First-principles data

RPBE gives Th diffusion along the Σ5 (001) twist GB in fcc Ir (remark: the same calculation in r2SCAN missed its lab check) a ΔE_sub of Th relative to the most stable Th state there of 1.21 eV and a ΔE(Th_Ir–V_Ir) vs. the lowest-energy Th configuration there of 0.00 eV.